First-principles data

formula & space group & case & theory & remark & result \\
\hline
alpha-Al$_{2}$O$_{3}$ & - & C substitutional on O (C$_{O}$), 1×10²⁰ defects per cm³ in the -1 charge state, 1 unpaired spin each, without phonon-carrier scattering, isotropic average & PBEsol (partly with r²SCAN force constants) + T-matrix and Boltzmann transport & the same calculation in r2SCAN missed its lab check on dopants that give free carriers; the defect's scattering is probably a little low; leaves out scattering by the defect's spin or reorientation & lattice thermal conductivity at 300 K with defect scattering from force-constant changes only 33.9 W/(m K) \\
zinc indium gallium oxide (ZnInGaO$_{4}$) & R3m, No. 160 & Sb substitutional on Zn (Sb$_{Zn}$), ordered host, defect charge +3, defect density 1E20/cm³, carrier scattering of phonons omitted, direction-averaged & HSE06 (partly with r²SCAN force constants) + T-matrix and Boltzmann transport & the same calculation in r2SCAN missed its lab check on dopants that give free carriers; the defect's scattering is probably a little low; the real, disordered material conducts heat much less well & lattice thermal conductivity at 300 K with defect scattering from force-constant changes only 19.0 W/(m K) \\
4H-SiC & - & Al substitutional on C (Al$_{C}$), hexagonal C position in the 4H lattice, charge q = +1, 2 unpaired e⁻, free-carrier scattering omitted, defects at 1E20/cm3 & PBEsol (partly with r²SCAN force constants) + T-matrix and Boltzmann transport & the same calculation in r2SCAN missed its lab check on dopants that give free carriers; the defect's scattering is probably a little low; leaves out scattering by the defect's spin or reorientation; from a small supercell, whose images affect the defect strongly; sensitive to a small gap between the defect's levels & lattice thermal conductivity perpendicular to the c axis at 300 K 143 W/(m K); phonon thermal conductivity parallel to the c-axis at T = 300 K 132 W/(m K) \\
cubic GaAs & - & Mn substitutional on Ga (Mn$_{Ga}$), charge state -1, 5 unpaired electrons, free-carrier scattering neglected, defect concentration 1 × 10²⁰ cm⁻³ & PBEsol (partly with r²SCAN force constants) + T-matrix and Boltzmann transport & the same calculation in r2SCAN missed its lab check on dopants that give free carriers; leaves out scattering by the defect's spin or reorientation & κ$_{lat}$ at 300 K with the defects modeled as pure mass disorder 35.3 W/(m K) \\